Calculated properties

- Ta2V3Co [R-3m, #166], neutral antisite cobalt on the vanadium sublattice, 24-atom cell, from the pure elements: MS-B86bl (remark: doubtful: it includes the strain energy of another functional's geometry) formation energy -0.23 eV
- ordered Hf0.6Ti0.4Se2 [P-3m1, #164], neutral selenium-site vacancy (site 1 of 5), 45-atom cell, from the pure elements: r2SCAN+D3(BJ) formation energy 4.01 eV
- LaTiGe3 [P63/mmc], neutral La vacancy, 30-atom cell, from the pure elements: DFT-r2SCAN formation energy 4.66 eV
- Nb2VSi2 [P4/mbm, #127], neutral carbon interstitial, 30-atom cell, from the pure elements: DFT-HSE06 (remark: doubtful: it includes the strain energy of another functional's geometry) formation energy 0.24 eV
- ZrCd3 [Pm-3m, #221], neutral antisite cadmium on the zirconium sublattice, 32-atom cell, Cd-rich: r2SCAN+D3(BJ)-ATM formation energy 0.40 eV
- La2NiGeO6 [C2/m, #12], neutral lithium interstitial, 30-atom cell, from the pure elements: DFT-HSE06 (remark: not the ground state; doubtful: it includes the strain energy of another functional's geometry) formation energy 3.27 eV
- Ba2CdTeO6 [Fm-3m, #225], neutral oxygen-site vacancy, 30-atom cell, from the pure elements: DFT-PBEsol formation energy 3.27 eV
- Ti2PBi [P63/mmc], neutral Bi-on-P antisite, 32-atom cell, from the pure elements: r2SCAN+D3(BJ)+SOC (remark: doubtful: it includes the strain energy of another functional's geometry) formation energy 3.33 eV
- BeCu2Cl4 [I-42m, #121], neutral chlorine-site vacancy, 35-atom cell, from the pure elements: r2SCAN+D4 (remark: doubtful: it includes the strain energy of another functional's geometry) formation energy 4.25 eV
- Rh3Ni5 [I-4m2, #119], neutral rhodium-site vacancy (next to 10 Ni and 2 Rh), 32-atom cell, Rh-rich: PET-OMat-S (machine-learned potential) formation energy 1.45 eV
- Ru3Pd2Ni3Ge8 [Pm, #6], neutral antisite germanium on the nickel sublattice (site 2 of 3), 32-atom cell, from the pure elements: DFT-HSE06 (remark: doubtful: it includes the strain energy of another functional's geometry) formation energy 2.70 eV
- CsLiCdO2 [C2/m, #12], neutral cadmium-site vacancy, 30-atom cell, from the pure elements: DFT-PBEsol formation energy 3.87 eV
- YHf2Zn6 [P6/mmm, #191], neutral antisite zinc on the hafnium sublattice, 27-atom cell, from the pure elements: mBEEF (remark: doubtful: it includes the strain energy of another functional's geometry) formation energy 1.46 eV
- HfZr3Al2C2 [P3m1, #156], neutral native carbon interstitial, 32-atom cell, from the pure elements: optB88-vdW (remark: doubtful: it includes the strain energy of another functional's geometry) formation energy 0.70 eV
- CsBiO2 [C2/c, #15], neutral bismuth-site vacancy, 32-atom cell, from the pure elements: DFT-HSE06 formation energy 4.48 eV
- Pb6Se5Te [C2/m, #12], neutral selenium-site vacancy (site 1 of 3), 36-atom cell, from the pure elements: DFT-r2SCAN formation energy 2.64 eV
- Ru6CoCuAl8 [P4/mmm, #123], neutral ruthenium-site vacancy (site 4 of 4), 32-atom cell, from the pure elements: DFT-r2SCAN formation energy 1.29 eV
- NaAcTe2 [R-3m, #166], neutral native actinium interstitial, 28-atom cell, from the pure elements: DFT-PBEsol (remark: doubtful: a label or description may not fit the structure that was computed) formation energy 0.50 eV
- SrLaGa2 [P-1, #2], neutral native strontium interstitial, 32-atom cell, from the pure elements: vdW-DF-cx (remark: doubtful: it includes the strain energy of another functional's geometry) formation energy 1.57 eV
- Ca5Ga2Al [Fmmm, #69], neutral calcium-site vacancy (8-fold site), 32-atom cell, from the pure elements: DFT-PBEsol formation energy 2.19 eV
- Au3Ag2In3 [C2/m, #12], neutral native silver interstitial, 24-atom cell, from the pure elements: DFT-r2SCAN (remark: doubtful: the cell, or its vacuum, may be too small for this result) formation energy 0.83 eV
- Hf3Sn2S5Se5 [P3m1, #156], neutral antisite sulfur on the tin sublattice (site 2 of 2), 45-atom cell, from the pure elements: DFT-r2SCAN (remark: doubtful: it includes the strain energy of another functional's geometry) formation energy 2.76 eV
- HfZrTiPd4As4 [P1, #1], neutral native zirconium interstitial, 33-atom cell, from the pure elements: SG4 (remark: doubtful: it includes the strain energy of another functional's geometry) formation energy -2.16 eV
- Zr5AlSn3 [P63/mcm, #193], neutral native tin interstitial, 36-atom cell, from the pure elements: DFT-r2SCAN formation energy 3.80 eV